First-principles data

According to r²SCAN, a native C interstitial (C_i) in 4H-SiC [P6_3mc, #186] (4H phase, q = -2, C lattice site with 4 C–Si distances of 1.89 Å) (remark: such values missed their lab check) has an initial-state C 1s binding-energy shift from the perfect crystal (one atom 0.0 Å from the defect's centre) of -2.31 eV, an initial-state C 1s binding-energy shift from the perfect crystal (one atom 1.5 Å from the defect's centre) of -1.73 eV, an initial-state C 1s binding-energy shift from the perfect crystal (one atom 2.4 Å from the defect's centre) of -1.44 eV, an initial-state C 1s binding-energy shift from the perfect crystal (one atom 2.6 Å from the defect's centre) of -1.30 eV, an initial-state C 1s binding-energy shift from the perfect crystal (one atom 2.7 Å from the defect's centre) of -1.08 eV and an initial-state C 1s binding-energy shift from the perfect crystal (one atom 2.9 Å from the defect's centre) of -0.87 eV.